First-principles data

- Mg3BN3 (space group P63/m): PET-OMat-S (machine-learned potential) bulk modulus K 129 GPa
- LaPdAgSn2 (space group P4/nmm): DFT (PBEsol) bulk modulus K 92 GPa
- Cs4STe (space group R-3m): MACE-MPA-0 (machine-learned potential) bulk modulus K 15 GPa
- NbW2Rh3Al6 (space group Cmmm): hybrid DFT (HSE06) bulk modulus K 189 GPa
- Rb6Tl3AsP2 (space group C2): MACE-MPA-0+D3(BJ) (machine-learned potential) bulk modulus K 19 GPa
- Ta2Mo (space group P4/mmm): DFT (PBEsol) bulk modulus K 230 GPa
- OsRu2P12 (space group P1, no. 1): DFT (PBEsol) bulk modulus K 167 GPa
- CoIr3Ru (space group C2/m, no. 12): SevenNet-0 (machine-learned potential) bulk modulus K 325 GPa
- Ni4Ti (space group I4/m, no. 87): SevenNet-l3i5 (machine-learned potential) bulk modulus K 199 GPa
- BaAuGa2 (space group R-3m): PET-OMat-S (machine-learned potential) bulk modulus K 49 GPa
- 1T-NbS2: HSE06+D3(BJ) bulk modulus K 60 GPa [lab value: NbS2 (phase not stated): bulk modulus 57 GPa]
- Al4Co2Ru3Nb (space group P4mm, no. 99): DFT (PBEsol) bulk modulus K 208 GPa
- CaPdIn2 (space group Cmcm): DFT (PBEsol) bulk modulus K 69 GPa
- ZrAg3NaSe2S2 (space group Cmm2, no. 35): DFT (r2SCAN) bulk modulus K 33 GPa
- In2Sr3As4 (space group C2/m, no. 12): DFT (PBEsol) bulk modulus K 24 GPa
- ordered MnAu5Al0.5In0.5 (space group I4/mmm, no. 139): MACE-MPA-0 (machine-learned potential) bulk modulus K 98 GPa
- wurtzite CdSe (space group P63mc): PET-OMAD-S+D3(BJ) (machine-learned potential) bulk modulus K 56 GPa [lab value: bulk modulus 53 GPa]
- ordered Ga0.625Al0.375Se0.625S0.375 (space group P3m1, no. 156): PET-OMat-S+D3(BJ) (machine-learned potential) bulk modulus K 32 GPa
- BiAlCsH (space group P3m1, no. 156): DFT (PBEsol) bulk modulus K 24 GPa
- CoTa2Hf2Zr (space group I-4m2, no. 119): SevenNet-0 (machine-learned potential) (remark: doubtful: it relaxed to a cell whose proportions differ from the given one's by over 8%) bulk modulus K 139 GPa
- GaHg2CuTeS3 (space group Cm, no. 8): SevenNet-0 (machine-learned potential) bulk modulus K 50 GPa
- PbSnGeBr6 (space group P312, no. 149): r2SCAN+rVV10 bulk modulus K 17 GPa
- HfTiBi (space group Pnma): PET-OMAD-S (machine-learned potential) bulk modulus K 110 GPa
- Nb4Ga2BC (space group P-31m): SevenNet-l3i5 (machine-learned potential) bulk modulus K 170 GPa